Simulation summary

Cd5S2Te3 (space group #44) | LDA (remark: doubtful: it includes the strain energy of another functional's geometry) | formation energy -0.5 eV/atom
Nb2Ru2CN (space group Imma) | GAM | formation energy -0.1 eV/atom
VNiGa (space group #194) | MACE-MPA-0 (machine-learned potential) | formation energy -0.3 eV/atom
Ag4TeSeS4 (space group #8) | HSE06 (remark: doubtful: it includes the strain energy of another functional's geometry) | formation energy 0.1 eV/atom
Y2FeIrGa4 (space group #38) | HSE06 (remark: not the ground state; doubtful: it includes the strain energy of another functional's geometry) | formation energy -0.7 eV/atom
LuScTa2O8 (space group #3) | LDA (remark: doubtful: it includes the strain energy of another functional's geometry) | formation energy -3.6 eV/atom
YAg3Pd8Bi4 (space group #139) | r²SCAN | formation energy -0.3 eV/atom
Mn6Co5Pt (space group #71) | PBEsol | formation energy 0.0 eV/atom
CaMgZn2Al (space group I-4m2) | PBEsol | formation energy -0.2 eV/atom
Hf2Te3 (space group #11) | LDA (remark: doubtful: it includes the strain energy of another functional's geometry) | formation energy -0.8 eV/atom
V2Pt3Se5Te5 (space group #8), ultrathin sheet, 1 layer thick | r2SCAN+D3(BJ) | formation energy -0.4 eV/atom
Ta3NbC4 (space group #166) | r²SCAN | formation energy -0.7 eV/atom
AlGa3TeS2Se (space group #8) | PET-OMAD-S+D3(BJ) (machine-learned potential) | formation energy -0.6 eV/atom
SrAu8Ag3 (space group #8) | MACE-MPA-0 (machine-learned potential) | formation energy -0.2 eV/atom
V3C (space group #59) | HSE06 (remark: doubtful: it includes the strain energy of another functional's geometry) | formation energy -0.4 eV/atom
ZrRuPdGa (space group I-4m2) | PBEsol | formation energy -0.6 eV/atom